Calculated properties

With PET-OMat-S (machine-learned potential), we obtain for tetragonal CoIn2Ni (P4/mmm) (+1% biaxial strain in the (100) plane) an energy relative to the unstrained cell of 0.884 meV/atom and a mean in-plane stress, positive in tension of 0.926 GPa. With PET-MAD-S 1.6 (machine-learned potential), we obtain for rhombohedral AsMgPSi (R3m) (-1.5% biaxial strain in the (0001) plane) an energy relative to the unstrained cell of 3.345 meV/atom and a mean in-plane stress, positive in tension of -1.629 GPa. With optB88-vdW, we obtain for rhombohedral N2NaNb (R-3m) (-1% uniaxial strain along [1-100]) an energy relative to the unstrained cell of 1.416 meV/atom and a uniaxial stress, positive in tension of -3.791 GPa. Calculations on trigonal Cd5HgSe8Zn2 (P3m1) (-1% uniaxial strain along [0001]) with SevenNet-l3i5+D3(BJ) (machine-learned potential) yield an energy relative to the unstrained cell of 0.485 meV/atom and a uniaxial stress, positive in tension of -0.566 GPa. Calculations on a nanosheet of O2Rh (-1% biaxial strain in its plane) with PET-OMat-S (machine-learned potential) yield an energy relative to the unstrained cell of 2.423 meV/atom and a mean in-plane stress, positive in tension of -1.396 N/m. With GFN1-xTB (tight binding), we obtain for trigonal GaInP2 (P3m1) (-1% uniaxial strain along [0001]) an energy relative to the unstrained cell of 0.969 meV/atom and a uniaxial stress, positive in tension of -1.271 GPa. With PET-OMAD-S (machine-learned potential), we obtain for orthorhombic B4Co3FeY2 (C222) (+1.2% uniaxial strain along [001]) an energy relative to the unstrained cell of 1.541 meV/atom and a uniaxial stress, positive in tension of 3.522 GPa. With optB88-vdW, we obtain for LaTaO4 (I-4m2) (-0.5% uniaxial strain along [110]) an energy relative to the unstrained cell of 0.115 meV/atom and a uniaxial stress, positive in tension of -0.451 GPa.